compound, case, functional, remark, net s spin on the atom (in its PAW sphere) [electrons], net p spin on the atom (in its PAW sphere) [electrons]
InGaZnO4 quenched into the amorphous state at 270 K ps⁻¹, "O atom (neighbours Zn at 1.96 Å (which has 4 O), Zn at 2.04 Å (4 O), In at 2.14 Å (5 O), In at 2.31 Å (4 O); 5.13 Å from the defect) at an O vacancy holding one H (charge 0; as H on metal; the missing O was bonded to 2 In and 1 Ga; nearest metals Ga at 1.7 Å, In at 2.3 Å, In at 3.3 Å, Ga at 3.5 Å and Zn at 3.7 Å)", r2SCAN meta-GGA, a learned potential made the glass; this form is never the stable one in HSE06, 0.009, 0.067